First-principles data

- H-covered Si(110) surface, apart from the reacting sites, reaction Ge2H6(g) → GeH3* + GeH3* (dissociative adsorption; GeH3 goes to the Si atom and GeH3 to the Ge atom) at two bonded surface atoms (bare Si and bare Ge), cell cross-section 1.25 nm² parallel to the surface: transition-state theory on HSE06-D3(BJ)//r2SCAN+rVV10 with a CCSD(T) cluster correction (remark: r2SCAN+rVV10 missed its lab check on barriers) log10 of the rate constant in s⁻¹ from the adsorbed state at 800 °C 9.5, log10 of the rate constant in s⁻¹ from the adsorbed state at 1000 °C 9.9
- otherwise H-passivated Si(001)-2×1 surface, reaction H2S(g) → SH* + H* (dissociative adsorption) at the two atoms of one dimer (bare Si and bare Si), cell cross-section 2.36 nm² parallel to the surface: transition-state theory on HSE06-D3(BJ)//r2SCAN+rVV10 with a CCSD(T) cluster correction (remark: r2SCAN+rVV10 missed its lab check on barriers) log10 of the rate constant in s⁻¹ from the adsorbed state at 1000 °C 11.4
- amorphous SiO2 with 4.1 OH per nm², etch step (*O)3Si(OH) + HF(g) + HF(g) → (*O)3SiF + HF(g) + H2O(g) (HF replacing OH, with a second HF as the proton's relay), at a site where one Si atom starts bonded to O at 1.60, O at 1.63, O at 1.64, O at 1.64 Å, 1.45 nm² cell: transition-state theory on rev-vdW-DF2//r2SCAN+rVV10 (remark: r2SCAN+rVV10 missed its lab check on barriers; one patch of a glass that a learned potential made; one site of one small amorphous model; the products lie above the transition state; the surface is metastable, as it has a lower form) log10 of the rate constant (s⁻¹) from the adsorbed state at 25 °C 0.5, log10 of the rate constant (s⁻¹) from the adsorbed state at 250 °C 5.0, log10 of the rate constant (s⁻¹) from the adsorbed state at 600 °C 7.4
- amorphous Si3N4 with NH2 and NH surface densities of 4.3 and 4.3 nm⁻², etch step (*N)2(*NH)Si(NH2) + HF(g) + HF(g) → (*N)(*NH)SiF(NH2) + *NH + HF(g) (HF breaking the Si-N back bond (to *N), with a second HF as the proton's relay), Si site with initial Si-N bond lengths of 1.71, 1.71, 1.81 and 1.85 Å, cleavage of the 1.81 Å bond, 1.16 nm² surface cell: transition-state theory on HSE06-D3(BJ)//r2SCAN+rVV10 (remark: r2SCAN+rVV10 missed its lab check on barriers; a higher saddle may lie on the way; a lower adsorbed state, with the proton already passed, may exist; a proton is already shared or passed in the adsorbed state; its edge-sharing tetrahedra may be unusually reactive; one patch of a glass that a learned potential made; one site of one small amorphous model; the surface is metastable, as it has a lower form) log10 of the rate constant in s⁻¹ for reaction from the adsorbed state at 25 °C -14.4, log10 of the rate constant in s⁻¹ for reaction from the adsorbed state at 250 °C -2.9, log10 of the rate constant in s⁻¹ for reaction from the adsorbed state at 600 °C 3.3